{"compound": "elementary step CHNH₂* → CHNH* + H* over the silicon-terminated (021) facet of C49-phase TiSi₂ (axis convention a < c < b)", "method": "r²SCAN+rVV10//rev-vdW-DF2", "remark": "not checked against measurements", "surface reaction energy ΔE, each adsorbate in its own cell [eV]": -0.30}
{"compound": "OH-terminated amorphous TiO₂ (4.1 OH nm⁻²)", "system": "reaction [C4H9S]* + MoCl5 → Cl* + [C4H9S]MoCl4 at a full inhibitor layer of butanethiol (bound by BuSH + OH* → C4H9S* + H2O; 2.7 per nm²), less one molecule per cell,, supercell area of 1.46 nm²", "method": "rev-vdW-DF2//r²SCAN+rVV10", "remark": "not checked against measurements; in the adsorbed product the ligand only bridges to the surface; one patch of a glass that a learned potential made", "reaction energy with the products still adsorbed, referenced to the separated reactants [eV]": -1.23}
{"compound": "decomposition of surface-bound SiClF to SiF* and Cl* on Ru/Si-terminated CsCl-type RuSi (110)", "method": "r²SCAN+rVV10//rev-vdW-DF2", "remark": "not checked against measurements", "surface reaction energy ΔE, each adsorbate in its own cell [eV]": 0.51}
{"compound": "pristine Ru(0001)", "system": "reaction CHO2* + H2O → HCOOH + OH* at a full inhibitor layer of HCOOH (bound by HCOOH → CHO2* + ½ H2; 7.6 per nm²), supercell area of 1.57 nm²", "method": "RPBE//r²SCAN+rVV10", "remark": "r2SCAN+rVV10 missed its lab check on layers' densities and losses; other bonds change too", "reaction energy with the products still adsorbed, referenced to the separated reactants [eV]": 0.76, "reaction energy from the separated reactants to the separated products [eV]": 0.01, "desorption energy of the gaseous by-product [eV]": -0.75}
{"compound": "pristine W(110)", "system": "reaction Hf(MeCp)2Me2 → C14H19Hf* + H* (by C-H scission; Hf(MeCp)2Me2 = dimethylbis(methylcyclopentadienyl)hafnium) at a full inhibitor layer of aniline (bound by aniline → C6H6N* + ½ H2; 2.0 per nm²), less one molecule per cell,, supercell area of 1.48 nm²", "method": "r²SCAN+rVV10", "remark": "not checked against measurements", "reaction energy with the products still adsorbed, referenced to the separated reactants [eV]": -2.49}
{"compound": "reaction Al(CH3)(Cp)* → Al(CH3)* + (Cp)* on Al-terminated Al3Ti(110)", "method": "RPBE//rev-vdW-DF2", "remark": "this method puts whole depositions too far uphill", "surface reaction energy ΔE, each adsorbate in its own cell [eV]": -0.22}
{"compound": "otherwise clean Si(001)-2×1", "system": "reaction BH* → B* + H* (decomposition of an adsorbed fragment; the group's H moves to a surface Si atom that is bonded to its site) bridging neighbouring atoms of two dimers in one row (Si and Si), 2.36 nm² cell", "method": "r²SCAN+rVV10", "remark": "not checked against measurements; a state with two lone dangling bonds may have a lower, spin-polarized form; its electronic state is in doubt; the surface rearranged as it relaxed", "reaction energy (negative = exothermic) [eV]": 0.45}
{"compound": "bare TiN(100)", "system": "reaction HfCl4 → HfCl4* (between the inhibitors) at a full inhibitor layer of butanal (bound by butanal → C4H7O* + ½ H2; 5.6 per nm²), less one molecule per cell,, 1.78 nm² cell", "method": "optB88-vdW//r²SCAN+rVV10", "remark": "not checked against measurements", "reaction energy with the products still adsorbed, referenced to the separated reactants [eV]": -1.83}
{"compound": "reaction Mo(acac)2* + O* → Mo(acac)* + CH3C(O)2CHC(CH3)O* on Mo(110)", "system": "acac: acetylacetonate", "method": "r²SCAN+rVV10//rev-vdW-DF2", "remark": "this method puts whole depositions too far uphill", "surface reaction energy ΔE, each adsorbate in its own cell [eV]": 1.69}
{"compound": "β-Si₃N₄(0001) with surface group densities of 6.0 nm⁻² (OH) and 6.0 nm⁻² (NH)", "system": "reaction O-H* + SiMe3(NMe2) → O-SiMe3* + HNMe2 (SiMe3(NMe2) = (dimethylamino)trimethylsilane), supercell area of 1.50 nm²", "method": "ωB97M-V//r²SCAN+rVV10", "remark": "not checked against measurements; the slab has a lower form", "reaction energy with the products still adsorbed, referenced to the separated reactants [eV]": -1.58, "reaction energy from the separated reactants to the separated products [eV]": -1.05, "desorption energy of the gaseous by-product [eV]": 0.53}
{"compound": "Si0.5Ge0.5(100)-(2×1), with one H on each dimer atom", "system": "etch step H(g) → H (on its neighbour Si), with the surface's Ge-Si parted (the first reaction of H• near the Ge-Si dimer bond of (*Si)2(*SiH)GeH), at a site where one Si atom starts bonded to H at 1.49, Ge at 2.38, Ge at 2.39, Ge at 2.44 Å, 1.22 nm² cell", "method": "RPBE//r²SCAN+rVV10", "remark": "not checked against measurements; one random arrangement of the alloy", "ΔE from the separated reactants to the product [eV]": -1.15}
{"compound": "hydrogenated amorphous silicon carbonitride (SiCN:H) with 39% H (modelled as Si36N22C28H54)", "system": "reaction Si-H + HBr → Si-Br + H2 of one molecule with one Si-H bond, lowest found in a search over such bonds", "method": "r²SCAN+rVV10", "remark": "this method missed its lab check on reaction energies; the glass is a bond-switching model", "net reaction energy (zero at infinitely separated molecule and glass, byproduct evolved as free gas, exothermic negative) [eV]": -1.20}
{"compound": "MoSi₂(101̄1) surface reaction CH₃* → CH₂* + H* (hexagonal crystal structure, Si-terminated slab)", "method": "rev-vdW-DF2", "remark": "not checked against measurements", "surface reaction energy ΔE, each adsorbate in its own cell [eV]": -0.04}
{"compound": "reaction CH₂CHC(O)CHCHCHC* + O* → CH₂CHC(O)CHCCHC* + OH* on the Rh(111) surface", "method": "r²SCAN+rVV10//rev-vdW-DF2", "remark": "not checked against measurements; the slab's lower magnetic state isn't used", "surface reaction energy ΔE, each adsorbate in its own cell [eV]": 0.27}
{"compound": "H-transfer step from adsorbed SiH₂ to the Co(0001) surface, SiH₂* → SiH* + H*", "method": "rev-vdW-DF2", "remark": "not checked against measurements", "surface reaction energy ΔE, each adsorbate in its own cell [eV]": -0.21}
{"compound": "a-SiO₂ (OH coverage 4.1 nm⁻²) after O-H(surf) + Ru(PhEt)(Et-chd)(g) → O-Ru(PhEt)(Et-chd·H)(surf)", "system": "reaction Ru(PhEt)(Et-chd·H)* + H2 → RuH(PhEt)* + Et-chd·H2, supercell area of 1.45 nm²", "method": "r²SCAN+rVV10", "remark": "not checked against measurements; one patch of a glass that a learned potential made; the precursor's own reaction is doubtful; the slab has a lower form", "reaction energy with the products still adsorbed, referenced to the separated reactants [eV]": -0.44, "reaction energy from the separated reactants to the separated products [eV]": 0.34, "desorption energy of the gaseous by-product [eV]": 0.78}
{"compound": "CH₃N(CH₂)CH₃* dissociation to CH₃N(CH₂)CH₂* + H* on the IrAl(110) surface exposing both Al and Ir", "method": "optB88-vdW//rev-vdW-DF2", "remark": "not checked against measurements", "surface reaction energy ΔE, each adsorbate in its own cell [eV]": -0.39}
{"compound": "the reaction cyclo[CH(CH3)CH2CH2CH2CH2]* → cyclo[C(CH3)CH2CH2CH2CH2]* + H* on Si-terminated PtSi(011) (axes b < a < c)", "method": "optB88-vdW//rev-vdW-DF2", "remark": "not checked against measurements", "surface reaction energy ΔE, each adsorbate in its own cell [eV]": -0.92}
{"compound": "CH₃C(O)O* → CH₂C(O)O* + H* on Ir(111) already carrying 9.7 × 10¹⁴ O adatoms/cm²", "system": "A = 1.03 nm²", "method": "r²SCAN+rVV10//rev-vdW-DF2", "remark": "not checked against measurements; the layer rearranges into a higher form than its reference, and a lower one may exist; the search may have missed a lower arrangement of the layer", "surface reaction energy ΔE, each adsorbate in its own cell [eV]": 1.10}
{"compound": "elementary step Al(CH₃)₂Cl* → Al(CH₃)Cl* + CH₃* on θ-CuAl₂(001) with Al termination", "method": "RPBE//rev-vdW-DF2", "remark": "this method puts whole depositions too far uphill", "surface reaction energy ΔE, each adsorbate in its own cell [eV]": -0.21}
{"compound": "the reaction TiCpCl3* + AlI2* → TiCpCl2* + AlClI2* on Al-terminated γ-TiAl(110)", "method": "RPBE//rev-vdW-DF2", "remark": "this method puts whole depositions too far uphill; may include the slab's own magnetism", "surface reaction energy ΔE, each adsorbate in its own cell [eV]": -0.40}
{"compound": "TaCl* dissociation to Ta* and Cl* on the Al-terminated Al₃Ta(110) surface", "method": "r²SCAN+rVV10//rev-vdW-DF2", "remark": "this method puts whole depositions too far uphill", "surface reaction energy ΔE, each adsorbate in its own cell [eV]": 1.04}
{"compound": "hydroxylated monoclinic ZrO2(-111), with 4.5 bridging OH per nm²", "system": "reaction O-H* + HfCp(OMe)3 → O-Hf(C5H5)(OMe)2* + MeOH (HfCp(OMe)3 = (cyclopentadienyl)trimethoxohafnium), 1.33 nm² cell", "method": "ωB97M-V//r²SCAN+rVV10", "remark": "not checked against measurements", "reaction energy with the products still adsorbed, referenced to the separated reactants [eV]": -3.27, "reaction energy from the separated reactants to the separated products [eV]": -2.75, "desorption energy of the gaseous by-product [eV]": 0.52}
{"compound": "reaction Ta(N(CH3)2)(NH3)* → Ta(N(CH3)2)(NH2)* + H* on N-terminated ε-TaN(10-11)", "method": "RPBE//rev-vdW-DF2", "remark": "this method puts whole depositions too far uphill", "surface reaction energy ΔE, each adsorbate in its own cell [eV]": -1.13}